First-principles data

## C2SiTi (space group P-4m2)
PBEsol results
G_Hill: 72.45 GPa
Hill Young's modulus EH: 193.2 GPa
single-crystal elastic constant C11: 367.1 GPa
single-crystal elastic constant C12: 59.94 GPa
single-crystal elastic constant C13: 144.1 GPa